Calculated properties

[r²SCAN] Ga₂PdLa (space group Cmmm, orthorhombic): unscreened free-carrier plasma energy ħω_p = 4.42 eV, minimum principal-axis bare plasma energy ħω_p,min = 2.48 eV, energy of the lowest-lying plasmon = 12.89 eV, localized surface plasmon resonance quality factor −ε_1/ε_2 at 633 nm = 0.28, solar energy absorption of an opaque layer = 41 %, daylight transmittance of a 10 nm film = 34 %
[r²SCAN] TiHf₃Si₄ (space group Pm, monoclinic): ⟨ε_2^inter⟩ (800–2500 nm) = 41
[r²SCAN] LaNdCu2O2S2 (space group P4mm): energy separation between the two highest valence bands = 0.00 eV
[r²SCAN] Pd₃NiTi₈ (space group P4/mmm, tetragonal): hyperbolic bandwidth = 0.00 eV, ⟨ε_2^inter⟩ (800–2500 nm) = 39